First-principles data

OsGa15Si8Te8 in C2 | r²SCAN+rVV10 (remark: the magnetic order is undecided) | magnetic moment: 0.03 μ_B/atom
CePt2In6Sn in I4/mmm, (105) surface | RPBE | surface energy γ: 0.62 J/m^2
Al₆Fe₅Mn in C2/m, No. 12 | DFT-r2SCAN | maximum local magnetic moment: 3.24 μB | spontaneous magnetization: 0.00 T | magnitude of the spin polarisation P at the Fermi energy: 0.00 % | lowest energy among non-FM spin configurations, referenced to FM: -65 meV per magnetic atom
CdO₆₀Ti₂₄Zn₁₁ in Imm2, No. 44 | DFT-r2SCAN | magnetic moment: 0.00 μ_B/atom
MgZn2-type Ni₂U (101̄0) surface | DFT-r2SCAN | electron work function: 3.29 eV
orthorhombic BiSbSe₃, temperature: 300, carriers: electrons, doping: 19 | strained cells' stresses (r²SCAN+rVV10) | longitudinal elastic modulus (AMSET input): 51 GPa
Cd5TeSe4 in R3m | DFT-r2SCAN | magnetic moment: 0.00 μ_B/atom
ZnSnSbP in I212121 | DFT-r2SCAN | density ρ: 5.22 g/cm^3 | cohesive energy (E_coh): 2.80 eV per atom
Ca3Cd3Ga8 in Immm, (001) surface | DFT-r2SCAN | surface energy γ: 0.73 J/m^2
CuNiCr2O8 in C2/m | r²SCAN+U+rVV10 | density ρ: 4.29 g/cm^3 | formation energy ΔEcp relative to the most competing phases: 3 meV per atom
In₄MgPd in I4/mcm, No. 140 | DFT-r2SCAN | mean atomic volume: 22.2 Å³ per atom
Ba₂CuLuO₄ in P4/mmm, No. 123 | DFT-r2SCAN | density ρ: 6.45 g/cm^3 | formation energy ΔEcp relative to the most competing phases: 1 meV per atom | cohesive energy (E_coh): 5.67 eV per atom
OScZr₃ in Pm3̄m, No. 221 | DFT-r2SCAN | E_f: -1.15 eV per atom
ScRuSi in P-62m | DFT-r2SCAN | E_f: -0.97 eV per atom
Sc6GeTe5 in C2/m, (10-1) surface | DFT-r2SCAN | electron work function: 3.44 eV
Bi₃Sr (211) surface in Pm3̄m, No. 221 | DFT-PBEsol | surface energy γ: 0.54 J/m^2
Mg₆O₈V in Fm3̄m, No. 225 | r²SCANh | calculated bandgap energy: 2.10 eV
Cl₃GePr₃ in I4₁32, No. 214 | r²SCAN+rVV10 | E_f: -1.97 eV per atom
Ni5GeSi in P4/mmm, (112) surface | DFT-r2SCAN | r²SCAN adsorption energy E_ads of molecularly adsorbed H₂O: -0.60 eV
Cd₄S₆Si in Cc, No. 9 | DFT-HSE06 | calculated smallest direct band-gap energy Eg,dir: 2.56 eV | calculated SOC-corrected band gap: 2.55 eV | density ρ: 4.27 g/cm^3 | formation energy ΔEcp relative to the most competing phases: 5 meV per atom [observed: band gap 2.75 eV (monoclinic), density 4.446 g/cm³ (monoclinic, calculated from lattice parameters)]
Nb2MoB2 in P4/mbm, (211) surface | DFT-r2SCAN | electron work function: 4.06 eV
CdLi₂S₄Sn in Pmn2₁, No. 31 | G0W0 with spin-orbit coupling | calculated bandgap energy: 3.68 eV [observed: optical gap 3.26 eV (diffuse-reflectance spectroscopy)]
Cu₂MgSiTe₄ in I4̄2m, No. 121 | r²SCAN+rVV10 | mh* along the heaviest direction: 0.55 m0 | vertical energy spacing from the valence band edge to the next band below: 0.00 eV | smallest energy separation to the next band among states near the valence band maximum: 0.00 eV | abs(Ev↑ − Ev↓): 0.00 eV
Be₂CuGaS₄ in I4̄2m, No. 121 | PBE0 | E_f: -0.94 eV per atom